Hf2ZrS2Se4, 2D slab, +0.75% uniaxial strain in its plane, at right angles to a shortest lattice vector by r2SCAN+rVV10 → theoretical lowest direct band-gap energy E_dir 1.744 eV
WMoTe4, sheet by GGA-PBE → lowest zone-center optical phonon frequency (negative if imaginary) 71.83 1/cm
WCu (space group R-3m) by GGA-PBEsol → volume per atom 13.9 Å^3/atom
calomel (mercurous chloride), on the lattice of HgBr by HSE06@PBE → theoretical band gap Eg 3.70 eV [experiment: unstrained HgCl (I4/mmm): band gap 3.5 eV]
ZrGeSiN4 (space group I2_12_12_1) by GGA-PBEsol → crystal density 5.313 g cm⁻³, mean nearest-neighbour distance 1.813 Å, a 5.973 Å, unit-cell parameter b 7.085 Å, unit cell dimension c 7.324 Å, average distance from the Zr site to its 4 nearest neighbors 2.126 Å
SmSI-type hafnium nitride chloride, +1% biaxial strain in the (0001) plane by PBE+D3(BJ) → elastic strain energy 2.570 meV atom⁻¹, average in-plane stress (σxx + σyy)/2 (tensile > 0) 2.508 GPa
ScTi4TaGa8 (space group C2/m) by LAK (remark: doubtful: it includes the strain energy of another functional's geometry) → E_f -0.43 eV per atom
Ca2Ru2N3F3 (space group Fmm2) by SCAN (remark: doubtful: it includes the strain energy of another functional's geometry) → E_f -1.39 eV per atom
PdPtNi6 (space group P4/mmm) by PET-OMat-S (machine-learned potential) → elastic stiffness constant C44 113.2 GPa, ν (Hill average) 0.312, isotropic aggregate VP 5.241 km/s, transverse sound velocity vt of the polycrystalline aggregate 2.739 km/s, Debye temperature ΘD from the average sound velocity 397.8 K
CdAg2Sn (space group Fm-3m) by GGA-PBE (remark: without LO-TO splitting) → ω_max(Γ) 105 1/cm
TaNb3N4 (space group Pmm2), -2% biaxial strain in the (001) plane by GGA-PBE → largest Nb–ligand distance in the first coordination shell 2.214 Å, strain perpendicular to the (001) plane 1.328 %
TaVO5 (space group P2/m), +3% biaxial strain in the (001) plane by PET-MAD-S 1.6 (machine-learned potential) (remark: doubtful: it relaxed to a cell whose proportions differ from the given one's by over 8%) → elastic strain energy 5.152 meV atom⁻¹, average in-plane stress (σxx + σyy)/2 (tensile > 0) 1.693 GPa
MnGa2SiO6 (space group P-6m2), on the lattice of MnGa2GeO6 by GGA-PBEsol → net magnetization 0.45 μ_B/atom
MoSn2 (space group P6_222) by PET-OMat-S (machine-learned potential) → E_f 0.21 eV per atom
In3GaP3Sb (space group Pm) by PET-OMAD-S (machine-learned potential) → volume per atom 26.1 Å^3/atom
Ta2W2Se7Te (space group P3m1) by PBE+D3(BJ) → density of states N(E) averaged over approximately EF ± 0.4 eV 0.370 states/eV per atom
Mg7MnAs4 (space group P-42m), at 3 GPa by GGA-PBE → a 6.208 Å, unit cell dimension c 6.692 Å, crystal density 3.379 g cm⁻³, mean nearest-neighbour distance 2.584 Å, min. Mn–1NN distance 2.451 Å, largest Mn–ligand distance in the first coordination shell 2.451 Å
Ca2CuO2Cl2 (calcium copper oxychloride) (space group I4/mmm), +2% biaxial strain in the (001) plane by PET-OMAD-S (machine-learned potential) → elastic strain energy 7.364 meV atom⁻¹, average in-plane stress (σxx + σyy)/2 (tensile > 0) 3.686 GPa
hexagonal BaZrSe3 (space group P63/mmc) by SevenNet-0 (machine-learned potential) → E_f -1.62 eV per atom
Zn4STe2Se (space group Pmm2) by MACE-MPA-0 (machine-learned potential) → E_f -0.59 eV per atom
Au5Cu (space group R32) by GGA-PBE → E_f 0.00 eV per atom
GeSi2 (space group P3m1) by GGA-PBEsol → theoretical band gap Eg 0.43 eV
CsRbMnCl4 (space group I4mm), spins alternating (110) planes by r²SCAN → highest spin moment of any atom 4.503 Bohr magnetons
CoPdSi2 (space group P21) by GGA-PBEsol → volume per atom 12.3 Å^3/atom
C36 TiCo2 (space group P6_3/mmc), +2% uniaxial strain along [0001] by SevenNet-l3i5 (machine-learned potential) → elastic strain energy 2.822 meV atom⁻¹, stress along the uniaxial loading direction (positive for tension) 3.692 GPa
1T-niobium diselenide by DFT-LDA (remark: without LO-TO splitting) → ω_max(Γ) 312 1/cm
Ta3W2Al5 (space group P4/mmm), on the lattice of Ta3W2Ru5 by GGA-PBEsol → density of states N(E) averaged over approximately EF ± 0.2 eV 0.817 states/eV per atom
In7GaGeSe7 (space group P3m1) by rev-vdW-DF2 → density of states N(E) averaged over approximately EF ± 0.4 eV 0.150 states/eV per atom
orthorhombic dimolybdenum carbide, +1% biaxial strain in the (001) plane by GGA-PBE → volume per atom 12.6 Å^3/atom
Li2NbTaO6 (space group R-3), R-3 order with 100% unlike pairs by GGA-PBEsol → conduction-band effective mass 3.00 m₀
monoclinic copper germanium sulfide (space group Cc), +2% biaxial strain in the (001) plane, other dimensions held by CHGNet 0.3.0 (machine-learned potential) → elastic strain energy 6.695 meV atom⁻¹, average in-plane stress (σxx + σyy)/2 (tensile > 0) 2.649 GPa
Ba2TiRuO6 (space group P4/mmm), at 6 GPa by r²SCAN (remark: doubtful) → highest spin moment of any atom 1.407 Bohr magnetons